First-principles data

Formula  Theory  Remark  n(1550 nm)
amorphous Sb23Te39Se38  r²SCAN with HSE06's shift  a learned potential made the glass  4.258
a-Ge$_{32}$Se$_{28}$Sb$_{20}$S$_{20}$  r²SCAN with HSE06's shift  a learned potential made the glass  3.437
a-Te$_{73}$In$_{19}$Sb$_{8}$  r²SCAN with HSE06's shift  a learned potential made the glass  4.564
a-S$_{30}$Se$_{28}$Ge$_{27}$Te$_{15}$  r²SCAN with HSE06's shift  a learned potential made the glass  2.420